DFT (PBEsol) predicts that GaMnPd2 (space group P4/mmm, #123) has a DOS within ~0.4 eV of E_F of 0.517 states/eV per atom, a spin polarisation in the vicinity of the Fermi level of -59.38 % and a largest local magnetic moment (spin contribution) of 3.852 μ_B.
MS-PBEl gives Cu3Sn (100) (space group I4/mmm, #139) (thickness t = 9.6 Å) a DOS within ~0.2 eV of E_F of 0.295 states/eV per atom.
DFT (PBEsol) gives AgGaSSe (space group Pc, #7) a conduction-band effective mass of 0.09 mₑ.
r2SCAN meta-GGA gives neutral Fe on the Ni site (Fe_Ni) in FeNi2Pt (space group I4/mmm, #139) (32-atom supercell) an average outward displacement of the defect's nearest neighbors of 0.015 Å and a largest displacement of a host atom of 0.058 Å.
HSE06 hybrid DFT gives AgCu3Pt (space group I4mm, #107) a DOS within ~0.4 eV of E_F of 0.292 states/eV per atom.
r2SCAN meta-GGA predicts that F6FeMgSn (100) (space group C2, #5) (thickness t = 5.3 Å) has a valence band maximum below the vacuum level of 4.39 eV.
BEEF-vdW predicts that ordered PbSe0.5Te0.5 (space group C2/m, #12) (remark: doubtful: it includes the strain energy of another functional's geometry) has a formation enthalpy of -0.49 eV per atom.
DFT (PBEsol) gives As3O12SbSc4 (space group R3m, #160) a polycrystalline transverse sound velocity of 2.763 km/s and a θ_D from elastic constants of 379.7 K.